r2SCAN gives an In atom (neighbours O at 2.13, 2.13, 2.14, 2.15, 2.34 and 2.35 Å; nearest metal Zn at 2.97 Å; 4.88 Å from the defect) at an O vacancy (charge +1; the missing O was bonded to 2 Ga and 1 Zn; nearest metals Ga at 1.8 Å, Zn at 2.1 Å, Ga at 2.5 Å, In at 3.4 Å and In at 3.7 Å) in a-InGaZnO4 at a low density of 5.24 g/cm³ (remark: not checked against measurements; a learned potential made the glass; this method's Ga and In couplings were 30 to 70% too small in two measured radicals; the isotropic part lacks core polarization; this form is never the stable one in HSE06) an isotropic hyperfine parameter a for In-115 of 54.8 MHz, an A_min(¹¹⁵In) (hyperfine principal value of smallest magnitude) of 53.4 MHz, a ¹¹⁵In hyperfine coupling tensor principal component (intermediate in magnitude) of 53.5 MHz and a principal hyperfine parameter Aii of ¹¹⁵In (largest in magnitude) of 57.6 MHz.